Simulation summary

Formula & System & Method & Remark & Result \\
\hline
SiHCl3 bound to the silicon-terminated (10-11) face of hexagonal-phase MoSi2 & - & RPBE//rev-vdW-DF2 & the same calculation in rev-vdW-DF2 missed its lab check & chemisorption or physisorption energy (negative if bound) 0.22 eV; formation energy (gas-phase references: HCl, SiH4, H2) -1.92 eV \\
CHF3 on an otherwise clean Ru(0001) surface & associative (non-dissociative) adsorption at 0.99 nm⁻² & rev-vdW-DF2 & the same calculation in r2SCAN+rVV10 missed its lab check & E_slab+ads − E_slab − E_ads,free -0.17 eV \\
AlEt3 adsorbed on a free monolayer of MoS2 & associative (non-dissociative) adsorption at 0.72 nm⁻² & rev-vdW-DF2//r²SCAN+rVV10 & not checked against measurements; counts from the monomer, though the vapour can be largely dimers & E_slab+ads − E_slab − E_ads,free -0.74 eV \\
HMe-amd adsorbed on Si-terminated NiSi2(111) & HMe-amd: N,N'-dimethylacetamidine & rev-vdW-DF2 & this method missed its lab check & chemisorption or physisorption energy (negative if bound) -1.44 eV; formation energy (gas-phase references: CH4, NH3, H2) 3.10 eV \\
SiH4 adsorbed on GaN(0001), with OH on three in four of the top Ga atoms and H2O on the rest & coverage 0.95 per nm², intact & RPA+rSE@PBEsol//r²SCAN+rVV10 & not checked against measurements; the slab has an unscreened polarization field; the surface is metastable, as it has a lower form; at best metastable, as a reacted form is lower in r2SCAN+rVV10 & E_slab+ads − E_slab − E_ads,free -0.19 eV \\
OH adsorbed at the bare (0001) face of α-Al2O3 & associative (non-dissociative) adsorption at 0.73 nm⁻² & rev-vdW-DF2//r²SCAN+rVV10 & not checked against measurements & E_slab+ads − E_slab − E_ads,free -2.39 eV \\
CF2 on a-SiO2 with 2.1 Me3SiO and 2.1 OH per nm² & associative (non-dissociative) adsorption at 0.69 nm⁻² & HSE06-D3//r²SCAN+rVV10 & not checked against measurements; one small patch, and a learned potential made the glass; the surface is metastable, as it has a lower form; at best metastable, as a reacted form is lower in r2SCAN+rVV10 & E_slab+ads − E_slab − E_ads,free -0.25 eV \\
CH3F adsorbed on hydroxylated anatase TiO2(001), with 4.7 terminal OH per nm² & coverage 0.78 per nm², intact & ωB97M-V//r²SCAN+rVV10 & not checked against measurements; the real surface's reconstruction is left out & E_slab+ads − E_slab − E_ads,free -0.37 eV \\
AlCl3 adsorbed on amorphous HfO2 with 6.7 F per nm² & associative (non-dissociative) adsorption at 0.84 nm⁻² & HSE06-D3//r²SCAN+rVV10 & not checked against measurements; one small patch, and a learned potential made the glass; counts from the monomer, though the vapour can be largely dimers; the surface is metastable, as it has a lower form & E_slab+ads − E_slab − E_ads,free -2.40 eV \\
SiMe3(NHSiMe3) adsorbed on bare MgO(100) & associative (non-dissociative) adsorption at 0.71 nm⁻² & HSE06-D3//r²SCAN+rVV10 & not checked against measurements & E_slab+ads − E_slab − E_ads,free -1.10 eV \\
SiH4/Ge(111):Cl, with each top-layer Ge bonded to a single Cl & associative (non-dissociative) adsorption at 0.80 nm⁻² & HSE06-D3//r²SCAN+rVV10 & not checked against measurements & E_slab+ads − E_slab − E_ads,free -0.18 eV \\
H2O2 precursor or reactant on a fluorinated monoclinic ZrO2(-111) surface with 18.0 fluorine atoms per nm² & associative (non-dissociative) adsorption at 0.75 nm⁻² & r²SCAN+rVV10 & not checked against measurements; the surface is metastable, as it has a lower form; a bond of the surface opens & E_slab+ads − E_slab − E_ads,free -1.08 eV \\
Al(C2H5)Cl2/RhAl(110) with mixed Al/Rh termination & - & optB88-vdW//rev-vdW-DF2 & the same calculation in rev-vdW-DF2 missed its lab check & chemisorption or physisorption energy (negative if bound) -1.93 eV; formation energy w.r.t. Al(s) + CH4(g) + HCl(g) + H2(g) -2.94 eV \\
NH3 on InP(100)(2×2) terminated by P dimers carrying one H per dimer & associative (non-dissociative) adsorption at 0.72 nm⁻² & HSE06-D3//r²SCAN+rVV10 & not checked against measurements & E_slab+ads − E_slab − E_ads,free -0.48 eV \\
adsorbed InCl3 on fluorinated bixbyite-phase In2O3(111) with an F density of 10.1 nm⁻² & associative (non-dissociative) adsorption at 0.56 nm⁻² & HSE06-D3//r²SCAN+rVV10 & not checked against measurements; one of several forms of this termination; counts from the monomer, though the vapour can be largely dimers; a bond of the surface opens & E_slab+ads − E_slab − E_ads,free -2.43 eV \\
Pt(MeCp)Me3 adsorbed on Mo(110), with half a layer of O in threefold hollows (2×1) & coverage 0.89 per nm², intact & vdW-DF2 & not checked against measurements & E_slab+ads − E_slab − E_ads,free -0.75 eV \\
AlCl3 on the fluorinated (0001) surface of wurtzite ZnO, bridging F density 5.6 nm⁻² & associative (non-dissociative) adsorption at 0.92 nm⁻² & HSE06-D3//r²SCAN+rVV10 & not checked against measurements; partly dissociated, with a bond stretched by over 18%; the slab has an unscreened polarization field; counts from the monomer, though the vapour can be largely dimers; at best metastable, as a reacted form is lower in r2SCAN+rVV10; a bond of the surface opens & E_slab+ads − E_slab − E_ads,free -3.80 eV \\
TiI4 on an otherwise clean Cu(111) surface & associative (non-dissociative) adsorption at 1.14 nm⁻² & r²SCAN+rVV10 & this method missed its lab check & E_slab+ads − E_slab − E_ads,free -3.12 eV \\
NH3/Si(100)-(2×1)-Br (one Br bonded to each dimer atom) & associative (non-dissociative) adsorption at 0.85 nm⁻² & RPA+rSE@PBEsol//r²SCAN+rVV10 & not checked against measurements & E_slab+ads − E_slab − E_ads,free -0.20 eV \\
CH3CH2I adsorbed on W(110) & - & rev-vdW-DF2 & this method missed its lab check & chemisorption or physisorption energy (negative if bound) -1.35 eV; formation energy (gas-phase references: CH4, HI, H2) -0.12 eV \\
Hf(OMe)4 adsorbed on β-Si3N4(0001) with 6.0 NH2 and 6.0 NH per nm² & associative (non-dissociative) adsorption at 0.67 nm⁻² & ωB97M-V//r²SCAN+rVV10 & not checked against measurements; counts from the monomer, though the vapour can be largely dimers & E_slab+ads − E_slab − E_ads,free -1.24 eV \\
H2 adsorbed on Si-terminated CoSi2(111) precovered with 2.0 Co(Cp) per nm² & A = 1.49 nm² & RPBE//rev-vdW-DF2 & the same calculation in rev-vdW-DF2 missed its lab check on clean surfaces & chemisorption or physisorption energy (negative if bound) 0.02 eV \\
CF2 on an otherwise clean Al(111) surface & associative (non-dissociative) adsorption at 0.91 nm⁻² & vdW-DF2 & the same calculation in r2SCAN+rVV10 missed its lab check; at best metastable, as a reacted form is lower in r2SCAN+rVV10 & E_slab+ads − E_slab − E_ads,free -1.60 eV \\
GaMe3 adsorbed on bare Ta(110) & coverage 0.81 per nm², intact & r²SCAN+rVV10 & this method missed its lab check; at best metastable, as a reacted form is lower in r2SCAN+rVV10 & E_slab+ads − E_slab − E_ads,free -2.16 eV \\